Computed values

When interstitial Mo in 4H-SiC (P63mc) (4H polytype, charge +1, spin 1/2, about C3v symmetry, nucleus: C with 4 Si at 1.88 to 1.99 Å and 1 Mo at 2.31 Å, 2.31 Å from the atom with the most spin, mean of 3 alike) is calculated with HSE06 hybrid DFT, the ¹³C isotropic hyperfine parameter a$_{iso}$ is -5.36 MHz, the dipolar part of the ¹³C hyperfine interaction, (A∥ − A$_{iso}$)/2 is 0.37 MHz, the Voronoi spin population of the atom is 0.006 electrons, the s-projected spin magnetization within the atom's PAW sphere is -0.001 electrons and the p-orbital spin population in the atom's PAW sphere is -0.004 electrons.
When a Be-vacancy complex (V$_\text{C}$–Be$_\text{C}$) in C (carbon) (Fd$\bar{3}$m) (charge +1, spin 1/2, about Cs symmetry, nucleus: C with 4 C at 1.53 to 1.56 Å, 5.97 Å from the atom with the most spin, mean of 2 alike) is calculated with DD-PBE0 on HSE06 geometries (remark: may not be the lowest state of this charge), the ¹³C isotropic hyperfine parameter a$_{iso}$ is 12.2 MHz, the dipolar part of the ¹³C hyperfine interaction, (A∥ − A$_{iso}$)/2 is 2.39 MHz and the Voronoi spin population of the atom is 0.018 electrons.